DFT results

## NiLa2N(010) surface (space group Cmcm), ISPIN = 1
DFT-r2SCAN results
surface energy γ: 0.63 J/m2

## HfZrN2IBr (space group P21/m), (001) surface
DFT-r2SCAN results
surface energy γ: 0.02 J/m2

## Ta14Nb4W6GeS3 (space group P4mm), (001) surface
DFT-r2SCAN results
surface energy γ: 0.19 J/m2

## Na2PtCuAl4Ge2 (space group P4mm), (001) surface
DFT-r2SCAN results
surface energy γ: 0.81 J/m2

## Ru2ScY(210) surface (space group Fm-3m)
DFT-r2SCAN results
surface energy γ: 1.85 J/m2

## SnGeTeS(10-17) surface (space group R3m)
r²SCAN+rVV10 results
surface energy γ: 0.34 J/m2

## YRh2 (space group P63/mmc), (11-20) surface
DFT-r2SCAN results
surface energy γ: 1.91 J/m2

## Al5Ge(101) surface (space group Cmmm)
DFT-r2SCAN results
surface energy γ: 0.86 J/m2

## Ti4Mg21Ca3O32(110) surface (space group Cmmm)
DFT-r2SCAN results
surface energy γ: 0.93 J/m2

## Pt7Ti9N2(100) surface (space group Pm-3m)
DFT-r2SCAN results
surface energy γ: 1.96 J/m2

## ordered Mg0.5Zn0.5S(001) surface (space group P-4m2)
DFT-r2SCAN results
surface energy γ: 0.73 J/m2

## TeF6(10-14) surface (space group R-3)
r²SCAN+rVV10 results
surface energy γ: 0.12 J/m2

## ZrMg3Ca6Li2S12(010) surface (space group C2)
r²SCAN+rVV10 results
surface energy γ: 0.68 J/m2

## TlCd2O5B(111) surface (space group P2/m)
DFT-r2SCAN results
surface energy γ: 0.69 J/m2

## inverse spinel TiMg2O4(001) surface (space group Imma)
DFT-PBEsol results
surface energy γ: 1.00 J/m2

## orthorhombic MgGeN2 (space group Pna21), (120) surface
DFT-r2SCAN results
surface energy γ: 1.95 J/m2

## RbNa2BiTe3 (space group P213), (111) surface
r²SCAN+rVV10 results
surface energy γ: 0.34 J/m2

## CdCs2Te2(100) surface (space group Ibam)
r²SCAN+rVV10 results
surface energy γ: 0.25 J/m2

## Rh2La3O7(001) surface (space group Cmc2_1)
DFT-r2SCAN results
surface energy γ: 0.99 J/m2

## TaCoNi2 (space group Pmmn), (001) surface
DFT-r2SCAN results
surface energy γ: 2.48 J/m2

## ZnGaAl2SiN5 (space group P21), (10-1) surface
DFT-r2SCAN results
surface energy γ: 2.16 J/m2

## Mn3B (space group Cmcm), (023) surface
DFT-r2SCAN results
surface energy γ: 2.28 J/m2

## Ba12Sr4Ca7GeMo8O48(001) surface (space group Cm)
DFT-r2SCAN results
remark: perhaps lowered by a distortion
surface energy γ: 0.85 J/m2

## In3Cd6Li3Te4Se8(110) surface (space group P-4)
r²SCAN+rVV10 results
surface energy γ: 0.47 J/m2

## Ti8MgO6(001) surface (space group P2/m)
DFT-r2SCAN results
surface energy γ: 1.30 J/m2

## Ta6WFe6 (space group R-3m), (11-20) surface
DFT-r2SCAN results
surface energy γ: 2.99 J/m2

## Be2La2O5(001) surface (space group C2/c)
DFT-r2SCAN results
surface energy γ: 1.32 J/m2

## Hf3GaYGdN3(001) surface (space group C2/m)
DFT-r2SCAN results
surface energy γ: 1.71 J/m2

## Cu15Mg8GaSi8Se24S8 (space group P1), (10-1) surface
DFT-r2SCAN results
surface energy γ: 0.47 J/m2

## SnLa2O(10-10) surface (space group P3_121)
DFT-r2SCAN results
surface energy γ: 0.78 J/m2

## Sn2BaTeSe2(01-13) surface (space group P-3m1)
r²SCAN+rVV10 results
surface energy γ: 0.33 J/m2

## NiCa2Si3(011) surface (space group Fddd), ISPIN = 1
DFT-r2SCAN results
surface energy γ: 1.05 J/m2